DFT results

Formula & Symmetry & System & Theory & Remark & Result \\
\hline
single copper adatom on ruthenium (0001) subjected to 1.5% in-plane biaxial compression & - & - & RPBE & not checked against measurements & E$_{d}$ (hopping, easiest direction) 0.093 eV \\
zinc-blende indium(III) phosphide & - & Ge incorporated on the P sublattice, in its lowest form at each charge & r2SCAN & - & relaxation volume in charge state -1 with the Fermi level at the valence band maximum 6.5 Å^3; trace of the relaxation volume tensor for q = -1, E$_{F}$ at the CBM -7.2 Å^3; ∂E^f/∂ε$_{biax}$, (001) plane, tensile ε > 0, q = -1, E$_{F}$ = VBM -25 meV/%; formation energy change per unit tensile strain under [110] uniaxial stress, q = -1, E$_{F}$ at the valence band maximum -12 meV/% \\
one Cr adatom on free-standing monolayer 1H-MoS$_{2}$ with one Mo replaced by Nb & - & - & RPBE on r2SCAN+rVV10 geometries & the same calculation in r2SCAN+rVV10 missed its lab check & E$_{sheet}$ + E$_{free}$ atom − E$_{sheet}$+atom at the most stable site 2.47 eV; energy at the top of the pass-through barrier, relative to the atom far from the sheet 1.35 eV; energy at the most stable site relative to an adatom on the pristine sheet -1.63 eV; energy at the top of the pass-through path measured from the adatom state on the pristine monolayer 2.19 eV \\
the gas-phase dissociative electron attachment e⁻ + Zr(NH2)(NMe2) → Zr(NMe2)⁻ + NH2 & - & - & B2GP-PLYP-D3(BJ)//ωB97X-D3(BJ) & not checked against measurements; a ground state's spin is unsure; spin-contaminated & reaction threshold energy from thermochemistry at 0 K 3.92 eV \\
clean GaN (11-20) & - & reaction Sc (adatom) + Ga (top layer) → Sc (top layer) + Ga (adatom) (incorporation of an adatom), 1.14 nm² cell & r2SCAN+rVV10 & not checked against measurements; includes a rearrangement of the surface & incorporation energy, with negative values meaning that incorporation is favored -2.10 eV \\
bare a-InGaZnO$_{4}$ & - & N atom (bonded to 2 C and Ti, and to Zn of the surface) of intact adsorbed Ti(NMe2)4, coverage 0.86 per nm² & r2SCAN ΔSCF on r2SCAN+rVV10 geometries & not checked against measurements; one small patch, and a learned potential made the glass; at best metastable, as a reacted form is lower & ΔBE(N 1s) vs. N bonded to 2 C and Ti in Ti(NMe2)4(g) 1.43 eV; initial-state part of the N 1s shift (relative to N bonded to 2 C and Ti in gaseous Ti(NMe2)4) 2.48 eV; final-state (screening) part of the N 1s shift (relative to N bonded to 2 C and Ti in gaseous Ti(NMe2)4) -1.05 eV \\
α-quartz germania & P3$_{1}$21, no. 152 & Mo interstitial, with the pure elements as reservoirs & rev-vdW-DF2 with HSE06 band edges & a lower state may be missing; an unsure finite-size correction; not checked against measurements & energy of defect formation with the Fermi level at the gap centre 0.21 eV; ground-state defect charge for E$_{F}$ − E$_{V}$ = E$_{g}$/2 2 e \\
diamond cubic silicon & Fd-3m, no. 227 & As interstitial, net spin 1 μB at charge 0 and 0 μB at charge -1 & HISS & one vibration describes it poorly; such values missed their lab check & S$_{HR}$ in charge state 0, from the geometry of charge state -1 15; effective mode energy in charge state 0, one-dimensional 0/-1 configuration coordinate 11 meV; S$_{HR}$ in charge state -1, from the geometry of charge state 0 12; effective mode energy in charge state -1, one-dimensional 0/-1 configuration coordinate 10 meV; photoluminescence linewidth at 0 K for recombination of a valence-band hole with the defect in charge state -1 0.02 eV \\
H-terminated Si(001)-(2×1) apart from the reaction site, with one Ga atom in the nearest equivalent top-layer site not bonded to the reaction site & - & reaction SiHCl3(g) → SiHCl2* + Cl* (dissociative adsorption) at the two atoms of one dimer (bare Si and bare Si), no H on Ga, 2.36 nm² cell & r2SCAN+rVV10 & - & d(Si–Si) at the TS (bond formed) 3.11 Å; d(Cl–Si) at the TS (bond formed) 2.47 Å; d(Si–Cl) at the TS (bond cleaved) 2.15 Å; lower bound on the imaginary vibrational wavenumber of the transition state 89 cm-1 \\
octafluorocyclobutane adsorbed on TiN(111), with a full layer of NH in the places of the next N & - & coverage 1.08 per nm², intact & rev-vdW-DF2 & not checked against measurements; an idealized termination & adsorption energy, defined as E(adsorbate/surface) − E(surface) − E(free adsorbate) -0.28 eV \\
Cu(111) (clean surface) & - & reaction HfCp(NMe2)3 → C11H22HfN3* + H* (by C-H scission; HfCp(NMe2)3 = (cyclopentadienyl)tris(dimethylamido)hafnium) at a full inhibitor layer of butyl(dimethylamino)dimethylsilane (bound by SiMe2(nBu)(NMe2) → SiC8H20N* + ½ H2; 1.3 per nm²), less one molecule per cell,, 1.48 nm² cell & r2SCAN+rVV10 & - & partial charge of the reacting Cu atom at the transition state from Bader analysis 0.04 e; partial charge of the reacting C atom at the transition state from Bader analysis 0.58 e; partial charge of the reacting H atom at the transition state from Bader analysis -0.24 e \\
amorphous In-Zn oxide (In:Zn = 1:5) & - & O atom (bonded to 3 In and 1 Zn; 3.94 Å from the defect) at interstitial H (charge +1; as a hydroxyl; nearest metals Zn at 2.4 Å, Zn at 2.4 Å, Zn at 2.6 Å, Zn at 2.7 Å and Zn at 2.7 Å) & r2SCAN & such values missed their lab check; a learned potential made the glass & ¹⁷O NMR quadrupolar coupling parameter C_Q 3.29 MHz; quadrupolar asymmetry parameter η$_{Q}$ 0.71 \\